Simulation summary

When Al(CH<sub>3</sub>)Cl(a) → AlCl(a) + CH<sub>3</sub>(a) on the molybdenum (110) surface is calculated with rev-vdW-DF2 (remark: this method puts whole depositions too far uphill; a pose with a barely broken bond is lower), the reaction energy relative to isolated adsorbed species, without coadsorbate interactions is -0.71 eV.

We ran r2SCAN+rVV10//rev-vdW-DF2 on the reaction Ru(dmpd)* → Ru(CH3C(CH2)CHC(CH2)CH2)* + H* on Ru(10-15) (dmpd: 2,4-dimethylpentadienyl) (remark: this method puts whole depositions too far uphill) and found that its reaction energy relative to isolated adsorbed species, without coadsorbate interactions is -0.27 eV.